Calculated properties

compound  functional  remark  result
cubic InAs (110)/cuprite Cu₂O (110) interface  r²SCAN+rVV10 with HSE06 band edges  -  valence band discontinuity ΔE_v (positive if higher in InAs) 0.364 eV; conduction band discontinuity ΔE_c (positive if higher in InAs) -1.30 eV
R-3m SmSI(0001) on R-3m Ba3Nb2O8(01-12), fit 2  r²SCAN+rVV10 with HSE06 band edges  4f levels left out  valence band discontinuity ΔE_v (positive if higher in SmSI) 0.260 eV; conduction band discontinuity ΔE_c (positive if higher in SmSI) -2.75 eV
Fd-3m La2Zr2O7(110) on Pm-3m SrTiO3(110)  r²SCAN+rVV10 with HSE06 band edges  -  valence band discontinuity ΔE_v (positive if higher in La₂Zr₂O₇) -0.0957 eV; conduction band discontinuity ΔE_c (positive if higher in La₂Zr₂O₇) 2.12 eV
Fm-3m KI(110) on Ia-3 Lu2O3(110)  r²SCAN+rVV10 with HSE06 band edges  -  valence band discontinuity ΔE_v (positive if higher in KI) 0.0843 eV; conduction band discontinuity ΔE_c (positive if higher in KI) -0.921 eV